Computed values

According to r2SCAN, a (001)-oriented orthorhombic ScHf<sub>5</sub>Pd<sub>16</sub>Si<sub>7</sub> surface (Pmm2, #25) has a surface energy of 1.67 J/m2.
According to r²SCAN+rVV10, ScGe2 (Cmcm) has a cell volume per atom of 18.2 Å^3/atom.
At the HSE06 level, cubic Zn<sub>3</sub>Al<sub>2</sub>Sn<sub>3</sub>As<sub>8</sub> (I-43m, #217) shows a computed direct gap E<sub>g</sub>^dir of 0.85 eV.
According to r2SCAN, a (10-13)-oriented hexagonal Zr<sub>2</sub>NiP<sub>2</sub> surface (P6<sub>3</sub>/mmc, #194) (no spin) has an electron work function of 4.20 eV.
At the r2SCAN level, the (11-21) surface of NdNiIn (P-62m) (no spin) shows a surface energy of 1.08 J/m2.
According to HSE06, cubic ZnO (zinc monoxide) (I-43d, #220) has a computed direct gap E<sub>g</sub>^dir of 2.14 eV, a crystallographic density D<sub>x</sub> of 5.91 g cm⁻³ and an E<sub>compound</sub> − E<sub>competing</sub> phases of 157 meV/atom. Experiment gives ZnO (P63mc) a band gap of 3.25 eV. Experiment gives ZnO (hexagonal, P63mc) a density of 5606 kg/m³ (293 K).
At the r2SCAN level, Nb32Ge15B (Cm) shows a cell volume per atom of 16.9 Å^3/atom.
According to r²SCAN+rVV10, orthorhombic Ba<sub>2</sub>AgO<sub>3</sub> (Immm, #71) has a cell volume per atom of 17.9 Å^3/atom.
According to r2SCAN, a (12-31)-oriented trigonal Cu<sub>19</sub>As<sub>2</sub> surface (P-3, #147) has an electron work function of 4.82 eV.
At the r²SCAN+rVV10 level, tetragonal MgAl<sub>2</sub>GeSb<sub>4</sub> (I-42m, #121) shows a magnetic moment per atom of 0.00 μB per atom.
At the r²SCAN+rVV10 level, Rb2Ti3InBi4 (R-3m) shows a formation energy from the elements of -0.38 eV/atom.
At the r2SCAN level, tetragonal AgRe<sub>2</sub>N<sub>4</sub> (I-42m, #121) shows a computed bandgap of 0.00 eV.
According to derived from HSE06, and from the study of self-trapping (r²SCAN, with the carrier's self-interaction removed), with any spin-orbit correction, monoclinic Hf<sub>2</sub>TiO<sub>6</sub> (P2<sub>1</sub>/c, #14) has a computed bandgap with any SOC correction, minus the depth of the electron polaron level of 2.85 eV.
According to r²SCAN+rVV10, Sn2P2S6 (P-31m) (no spin) has a formation energy from the elements of -0.34 eV/atom.
According to r2SCAN, the (010) surface of La23PdO24(O2)12 (Pm) (remark: perhaps lowered by a distortion) has a surface energy of 0.94 J/m2.
At the G0W0@r²SCAN level, rhombohedral LiBiF<sub>6</sub> (lithium hexafluorobismuthate) (R-3, #148) shows a computed G0W0 band gap of 7.10 eV.
According to r2SCAN, HfTi12 (P-6) (no spin) has a cell volume per atom of 17.4 Å^3/atom.
According to r²SCAN+rVV10, rhombohedral La<sub>6</sub>SnTe<sub>7</sub> (R3, #146) has a compression modulus of 55 GPa.
According to r2SCAN, triclinic KNa<sub>7</sub>GdGa<sub>5</sub>Ge<sub>6</sub>O<sub>24</sub>(BH<sub>4</sub>)<sub>2</sub> (P1, #1) has a formation energy from the elements of -1.71 eV/atom.
According to the study of adsorption in HSE06+D4 (starting from r²SCAN's structures), a (100)-oriented monoclinic Hf<sub>5</sub>NbSi<sub>10</sub>As<sub>2</sub> surface (P2<sub>1</sub>/m, #11) has a hydrogen adsorption energy E<sub>ads</sub> at the HSE06-D4 level of -0.38 eV, a ΔE<sub>ads</sub>(OH) at the HSE06-D4 level of 0.08 eV and a hydrogen adsorption energy minus OH adsorption energy from HSE06 with the D4 dispersion correction of -0.46 eV.
According to r2SCAN, triclinic TlTaF<sub>8</sub> (P-1, #2) has an elastic shear modulus of 6 GPa and an elastic modulus (E) of 16 GPa.
According to r2SCAN, a (110)-oriented orthorhombic W<sub>2</sub>NiRu surface (Cmcm, #63) (no spin) has a surface energy of 2.79 J/m2.
According to r2SCAN, tetragonal SrLu<sub>2</sub>Y<sub>9</sub>Zn<sub>2</sub>S<sub>10</sub> (P4/nmm, #129) has a magnetic moment per atom of 0.00 μB per atom.
At the r2SCAN level, the (101) facet of tetragonal TiP<sub>2</sub> (titanium diphosphide) (I4/mcm, #140) shows an electron work function of 4.85 eV.
According to r2SCAN, a (103)-oriented tetragonal Na<sub>2</sub>PtCuAl<sub>4</sub>Ge<sub>2</sub> surface (P4mm, #99) has a surface energy of 0.94 J/m2.
According to r2SCAN, tetragonal CsGd<sub>2</sub>Ru<sub>8</sub>Si<sub>4</sub>As<sub>4</sub> (P4/mmm, #123) (remark: the magnetic order is undecided) has a magnetic moment per atom of 0.00 μB per atom.
At the r2SCAN level, orthorhombic Ca<sub>3</sub>Ir<sub>3</sub>In (Cmcm, #63) shows a compression modulus of 78 GPa.
At the r²SCAN+rVV10 level, rhombohedral KSmTe<sub>2</sub> (R-3m, #166) shows a crystallographic density D<sub>x</sub> of 5.12 g cm⁻³ and an E<sub>compound</sub> − E<sub>competing</sub> phases of -146 meV/atom.
At the RPBE level, a (201)-oriented monoclinic LaGa<sub>6</sub> surface (C2/m, #12) shows an oxygen adsorption energy calculated with the RPBE functional of -0.68 eV.
At the r²SCAN+rVV10 level, hexagonal FrTh<sub>2</sub>As<sub>3</sub> (P-6m2, #187) shows a formation energy from the elements of -1.23 eV/atom.
At the r2SCAN level, hexagonal Pd<sub>2</sub>Sn<sub>3</sub> (P6<sub>3</sub>/mmc, #194) shows a crystallographic density D<sub>x</sub> of 8.79 g cm⁻³, an E<sub>compound</sub> − E<sub>competing</sub> phases of 3 meV/atom, an energy of cohesion of 4.00 eV/atom and a Fermi-level density of states of 0.30 per eV per atom.
At the an optimally tuned hybrid (PBE-based) level, hexagonal Lu<sub>3</sub>CuSiS<sub>7</sub> (P6<sub>3</sub>, #173) shows a tuned short-range exact-exchange admixture of 29.6 % and a Wannier function spread (tuning orbital) of 2.64 Å².